DFT-HSE06 run on La2RhSn4 (Amm2), (010) surface, 11.5 Å film finished: work function = 3.68 eV
r²SCAN+rVV10 run on PtPdS4 (P21/c), I substituting for S (next to 2 Pd and 1 S), 12.5% I finished: computed widest gap near the Fermi level = 0.224 eV, computed gap between filled and empty levels = 0.000 eV
vdW-DF3-opt2 run on Ag2GeSSe2 (Cmc21), (100) surface, 18.2 Å film finished: ionization energy = 5.53 eV
SevenNet-l3i5 (machine-learned potential) run on Cr5Ge2Mo (P-4m2, No. 115) finished: transverse speed of sound in a polycrystal = 2.899 km/s, elastic Debye temperature = 417.7 K